AlCuTe2 (I-42d) by r2SCAN → E_form -0.43 eV/atom
AsO4Pr (I4_1/a) by r2SCAN → E_form -2.56 eV/atom
NaSmTe2 (R-3m) by r2SCAN → E_form -1.59 eV/atom
LuSc2N3 (P-3m1) by HSE06 → E_form -1.98 eV/atom
Cu16MoS32Sn7Zn8 (I-4) by r2SCAN → E_form -0.57 eV/atom
CuLaPdSi2 (I-4m2) by r2SCAN → E_form -0.79 eV/atom
Pd8SbZn2 (C2/m) by r2SCAN → E_form -0.40 eV/atom
Al3Si (Pm-3m) by r2SCAN → E_form 0.15 eV/atom
C2N2Se (Cmce) by r²SCAN+rVV10 → E_form 0.71 eV/atom
high-temperature clinopyroxene CrLiO6Si2 by r²SCAN+U → E_form -2.85 eV/atom
Cu2SmSn2 (P4/nmm) by r2SCAN → E_form -0.43 eV/atom
tetragonal Si3Ta5 by r2SCAN → E_form -0.67 eV/atom [measured: formation enthalpy = -335 kJ/mol (298 K)]
F3FeNa2O4S (P2_1/m) by r²SCAN+U → E_form -2.28 eV/atom
HfMoO4 (C2/m) by r2SCAN → E_form -2.83 eV/atom
Ba24O36RuZr5 (P-3) by r2SCAN → E_form -3.00 eV/atom
GeS4Zn2 (I-42m) by HSE06 → E_form -0.71 eV/atom